DFT results

RhIn13Bi13 [R3] | r²SCAN+rVV10 | calculated energy gap 0.00 eV
Na2IrN [Immm] | r²SCAN | calculated energy gap 0.00 eV